| Crystal | Symmetry | Case | Functional | Remark | Result |
|---|---|---|---|---|---|
| cubic YScAuGa | P-43m | -1.6% biaxial strain in the (001) plane | DFT (PBEsol) | - | strain energy 2.333 meV atom⁻¹; direction-averaged in-plane stress σ_ip (positive for tension) -1.093 GPa |
| CuAu-I ordered InGaAs2 | P-4m2 | +0.8% biaxial strain in the (001) plane | CHGNet 0.3.0 (machine-learned potential) | - | strain energy 0.261 meV atom⁻¹; direction-averaged in-plane stress σ_ip (positive for tension) 0.197 GPa |
| tetragonal InGaN2 | P-4m2 | +1.5% uniaxial strain along [001] | DFT-LDA | - | strain energy 1.165 meV atom⁻¹; stress along the uniaxial loading direction (positive for tension) 1.950 GPa |
| SiH | P-3m1 | -2% biaxial strain in the (0001) plane | PET-MAD-S 1.6+D3(BJ) (machine-learned potential) | - | strain energy 5.474 meV atom⁻¹; direction-averaged in-plane stress σ_ip (positive for tension) -2.658 GPa |
| rhombohedral SnSi4C5 | R3m | +6.75% shear strain between [1-100] and [0001] | PET-OMAD-S (machine-learned potential) | - | strain energy 19.02 meV atom⁻¹; shear component of the stress tensor 8.078 GPa |
| tetragonal Ba2ZrPbO6 | P4/mmm | +2.4% biaxial strain in the (001) plane | DFT (PBE) | - | strain energy 13.75 meV atom⁻¹; direction-averaged in-plane stress σ_ip (positive for tension) 5.813 GPa |
| hexagonal LaY | P-6m2 | +2.4% biaxial strain in the (0001) plane | DFT (PBE) | doubtful | strain energy 8.501 meV atom⁻¹ |
| monoclinic W3GeSi5 | Cm | +3% shear strain between [001] and [010] | PET-MAD-S 1.6 (machine-learned potential) | - | strain energy 7.722 meV atom⁻¹; shear component of the stress tensor 6.155 GPa |
| monoclinic Pt2Ni2GeSi3 | Pm | +1.5% uniaxial strain along [100] | PET-OMat-S (machine-learned potential) | - | strain energy 1.034 meV atom⁻¹; stress along the uniaxial loading direction (positive for tension) 1.592 GPa |
| orthorhombic Li4Mg2SiSn | Cmm2 | +2% uniaxial strain along [001] | DFT (PBEsol) | - | strain energy 0.833 meV atom⁻¹; stress along the uniaxial loading direction (positive for tension) 0.830 GPa |
| tetragonal Ir5Sn7 | I4mm | -4.5% biaxial strain in the (001) plane, other dimensions held | PET-OMAD-S (machine-learned potential) | - | strain energy 107.9 meV atom⁻¹; direction-averaged in-plane stress σ_ip (positive for tension) -22.18 GPa |
| monoclinic BeCd4Zn3Te8 | Pm | -1% biaxial strain in the (100) plane | PET-MAD-S 1.6 (machine-learned potential) | - | strain energy 1.398 meV atom⁻¹; direction-averaged in-plane stress σ_ip (positive for tension) -0.736 GPa |
| rutile GeO2 | P4_2/mnm | +2.4% biaxial strain in the (001) plane, other dimensions held | rigid-ion Morse (force field) | - | strain energy 18.75 meV atom⁻¹; direction-averaged in-plane stress σ_ip (positive for tension) 12.27 GPa |
| orthorhombic Ga2AlP3 | C222 | +1.5% biaxial strain in the (010) plane | GFN1-xTB (tight binding) | - | strain energy 3.111 meV atom⁻¹; direction-averaged in-plane stress σ_ip (positive for tension) 1.491 GPa |
| orthorhombic Li2Si2O5 | Ccc2 | +3% biaxial strain in the (001) plane | DFT (PBEsol) | - | strain energy 10.45 meV atom⁻¹; direction-averaged in-plane stress σ_ip (positive for tension) 4.979 GPa |
| rhombohedral InScZnO4 | R3m | +1.6% biaxial strain in the (11-20) plane | PET-OMat-S (machine-learned potential) | - | strain energy 4.161 meV atom⁻¹; direction-averaged in-plane stress σ_ip (positive for tension) 3.193 GPa |
| hexagonal TiMn2 | P6_3/mmc | -1.5% biaxial strain in the (0001) plane | PET-OMat-S (machine-learned potential) | - | strain energy 5.421 meV atom⁻¹; direction-averaged in-plane stress σ_ip (positive for tension) -4.709 GPa |
| alpha-CaGe2 | - | +3% biaxial strain in the (0001) plane | PET-MAD-S 1.6 (machine-learned potential) | - | strain energy 15.24 meV atom⁻¹; direction-averaged in-plane stress σ_ip (positive for tension) 3.344 GPa |
| monoclinic Ta2Nb2TiC5 | Cm | -2.4% biaxial strain in the (010) plane | PET-OMAD-S (machine-learned potential) | - | strain energy 21.18 meV atom⁻¹; direction-averaged in-plane stress σ_ip (positive for tension) -13.70 GPa |
| SbP4TaO10 | Pc | -1% biaxial strain in the (010) plane | DFT (PBE) | - | strain energy 0.535 meV atom⁻¹; direction-averaged in-plane stress σ_ip (positive for tension) -0.518 GPa |
| orthorhombic BaSrCu2O4 | Amm2 | +1.6% uniaxial strain along [100], other dimensions held | MACE-MPA-0 (machine-learned potential) | - | strain energy 2.144 meV atom⁻¹; stress along the uniaxial loading direction (positive for tension) 2.626 GPa |
| trigonal Co2Cu | P-3m1 | -1% biaxial strain in the (0001) plane | DFT (PBEsol) | doubtful | strain energy 3.274 meV atom⁻¹ |
| Fe2AlO4 spinel | Fd-3m | -0.75% biaxial strain in the (111) plane | CHGNet 0.3.0 (machine-learned potential) | - | strain energy -2.304 meV atom⁻¹; direction-averaged in-plane stress σ_ip (positive for tension) -0.722 GPa |
| Pb3Ti2SnO9 | Cm | -2% uniaxial strain along [001] | MACE-MPA-0 (machine-learned potential) | - | strain energy 1.498 meV atom⁻¹; stress along the uniaxial loading direction (positive for tension) -1.673 GPa |